First-principles data

phonons alone in r2SCAN, at 300 K run on rhombohedral BaSrCuSi in R3m, no. 160 finished: mean free path of electrons at 300 K in r2SCAN, with any correction for spin-orbit coupling = 6.5 nm, phonon-limited resistivity at 300 K in r2SCAN, with any correction for spin-orbit coupling = 43.69 μΩ cm
phonons alone in r2SCAN, at 300 K run on tetragonal Ti3TcRh2 in P4/mmm, no. 123 finished: mean free path of electrons at 300 K in r2SCAN, with any correction for spin-orbit coupling = 5.5 nm, phonon-limited resistivity at 300 K = 25.48 μΩ cm
the Boltzmann equation for a metal (on r2SCAN's electron-phonon coupling, with PBEsol's spin-orbit correction) run on rhombohedral Li5Tl2 in R-3m, no. 166 finished: mean free path of electrons at 300 K in r2SCAN, with any correction for spin-orbit coupling = 6.1 nm, phonon-limited resistivity at 300 K in r2SCAN, with any correction for spin-orbit coupling = 24.75 μΩ cm, resistivity at 300 K of a square wire 8 nm wide in r2SCAN, with any correction for spin-orbit coupling = 36.9 μΩ cm, Drude lifetime of the electrons at 300 K in r2SCAN, with any correction for spin-orbit coupling = 7.3 fs, ratio of the highest to the lowest resistivity by direction = 1.42, phonon-limited resistivity at 300 K along the best direction = 22.32 μΩ cm
phonons alone in r2SCAN, at 300 K run on Zr3RhN in Cmcm finished: mean free path of electrons at 300 K in r2SCAN, with any correction for spin-orbit coupling = 4.9 nm, phonon-limited resistivity at 300 K in r2SCAN, with any correction for spin-orbit coupling = 44.31 μΩ cm
the Boltzmann equation for a metal (on r2SCAN's electron-phonon coupling, with PBEsol's spin-orbit correction) run on rhombohedral Ta5Ga2C3 in R-3m, no. 166 finished: mean free path of electrons at 300 K in r2SCAN, with any correction for spin-orbit coupling = 9.4 nm, phonon-limited resistivity at 300 K = 35.51 μΩ cm, resistivity at 300 K of a square wire 8 nm wide in r2SCAN, with any correction for spin-orbit coupling = 45.0 μΩ cm, Drude lifetime of the electrons at 300 K in r2SCAN, with any correction for spin-orbit coupling = 14.9 fs, ratio of the highest to the lowest resistivity by direction in r2SCAN, with any correction for spin-orbit coupling = 6.47, phonon-limited resistivity at 300 K along the best direction in r2SCAN, with any correction for spin-orbit coupling = 25.50 μΩ cm
the Boltzmann equation for a metal (on r2SCAN's electron-phonon coupling, with PBEsol's spin-orbit correction) run on tetragonal Mg3TaIr4 in P4/mmm, no. 123 finished: mean free path of electrons at 300 K in r2SCAN, with any correction for spin-orbit coupling = 39.4 nm, phonon-limited resistivity at 300 K = 5.04 μΩ cm, resistivity at 300 K of a square wire 8 nm wide in r2SCAN, with any correction for spin-orbit coupling = 8.1 μΩ cm, Drude lifetime of the electrons at 300 K in r2SCAN, with any correction for spin-orbit coupling = 44.2 fs, ratio of the highest to the lowest resistivity by direction in r2SCAN, with any correction for spin-orbit coupling = 1.56, phonon-limited resistivity at 300 K along the best direction in r2SCAN, with any correction for spin-orbit coupling = 3.84 μΩ cm
the Boltzmann equation for a metal (on r2SCAN's electron-phonon coupling, with PBEsol's spin-orbit correction) run on Sc3AuN in Imma finished: mean free path of electrons at 300 K in r2SCAN, with any correction for spin-orbit coupling = 2.7 nm, phonon-limited resistivity at 300 K = 95.42 μΩ cm, resistivity at 300 K of a square wire 8 nm wide in r2SCAN, with any correction for spin-orbit coupling = 101.9 μΩ cm, Drude lifetime of the electrons at 300 K in r2SCAN, with any correction for spin-orbit coupling = 7.7 fs, ratio of the highest to the lowest resistivity by direction in r2SCAN, with any correction for spin-orbit coupling = 1.38, phonon-limited resistivity at 300 K along the best direction in r2SCAN, with any correction for spin-orbit coupling = 80.36 μΩ cm
phonons alone in r2SCAN, at 300 K run on hexagonal Sr4Cd3Si5 in P-6m2, no. 187 finished: mean free path of electrons at 300 K in r2SCAN, with any correction for spin-orbit coupling = 10.5 nm, phonon-limited resistivity at 300 K = 51.06 μΩ cm
the Boltzmann equation for a metal (on r2SCAN's electron-phonon coupling, with PBEsol's spin-orbit correction) run on HfTaN in P4/nmm finished: mean free path of electrons at 300 K in r2SCAN, with any correction for spin-orbit coupling = 5.1 nm, phonon-limited resistivity at 300 K = 29.37 μΩ cm, resistivity at 300 K of a square wire 8 nm wide in r2SCAN, with any correction for spin-orbit coupling = 44.1 μΩ cm, Drude lifetime of the electrons at 300 K in r2SCAN, with any correction for spin-orbit coupling = 7.2 fs, ratio of the highest to the lowest resistivity by direction in r2SCAN, with any correction for spin-orbit coupling = 1.27, phonon-limited resistivity at 300 K along the best direction in r2SCAN, with any correction for spin-orbit coupling = 27.28 μΩ cm
phonons alone in r2SCAN, at 300 K run on cubic perovskite BaNbO3 finished: mean free path of electrons at 300 K in r2SCAN, with any correction for spin-orbit coupling = 16.0 nm, phonon-limited resistivity at 300 K in r2SCAN, with any correction for spin-orbit coupling = 9.94 μΩ cm
the Boltzmann equation for a metal (on r2SCAN's electron-phonon coupling, with PBEsol's spin-orbit correction) run on hexagonal Zr5GeSb3 in P63/mcm, no. 193 finished: mean free path of electrons at 300 K in r2SCAN, with any correction for spin-orbit coupling = 4.6 nm, phonon-limited resistivity at 300 K = 64.89 μΩ cm, resistivity at 300 K of a square wire 8 nm wide in r2SCAN, with any correction for spin-orbit coupling = 64.7 μΩ cm, Drude lifetime of the electrons at 300 K in r2SCAN, with any correction for spin-orbit coupling = 10.6 fs, ratio of the highest to the lowest resistivity by direction in r2SCAN, with any correction for spin-orbit coupling = 1.87, phonon-limited resistivity at 300 K along the best direction in r2SCAN, with any correction for spin-orbit coupling = 44.79 μΩ cm
the Boltzmann equation for a metal (on r2SCAN's electron-phonon coupling, with PBEsol's spin-orbit correction) run on orthorhombic W2NiB2 in Immm, no. 71 finished: mean free path of electrons at 300 K in r2SCAN, with any correction for spin-orbit coupling = 8.1 nm, phonon-limited resistivity at 300 K in r2SCAN, with any correction for spin-orbit coupling = 40.01 μΩ cm, resistivity at 300 K of a square wire 8 nm wide in r2SCAN, with any correction for spin-orbit coupling = 65.5 μΩ cm, Drude lifetime of the electrons at 300 K in r2SCAN, with any correction for spin-orbit coupling = 21.6 fs, ratio of the highest to the lowest resistivity by direction = 1.44, phonon-limited resistivity at 300 K along the best direction = 35.04 μΩ cm
phonons alone in r2SCAN, at 300 K run on rhombohedral RbGa7 in R-3m, no. 166 finished: mean free path of electrons at 300 K in r2SCAN, with any correction for spin-orbit coupling = 10.0 nm, phonon-limited resistivity at 300 K in r2SCAN, with any correction for spin-orbit coupling = 112.49 μΩ cm
phonons alone in r2SCAN, at 300 K run on orthorhombic La3As2Se in Immm, no. 71 finished: mean free path of electrons at 300 K in r2SCAN, with any correction for spin-orbit coupling = 11.8 nm, phonon-limited resistivity at 300 K in r2SCAN, with any correction for spin-orbit coupling = 21.76 μΩ cm
phonons alone in r2SCAN, at 300 K run on tetragonal Zr4Cu3 in I4/mmm, no. 139 finished: mean free path of electrons at 300 K in r2SCAN, with any correction for spin-orbit coupling = 4.1 nm, phonon-limited resistivity at 300 K in r2SCAN, with any correction for spin-orbit coupling = 40.18 μΩ cm
phonons alone in r2SCAN, at 300 K run on monoclinic Ba3Cu4As4 in C2/m, no. 12 finished: mean free path of electrons at 300 K in r2SCAN, with any correction for spin-orbit coupling = 13.2 nm, phonon-limited resistivity at 300 K = 48.94 μΩ cm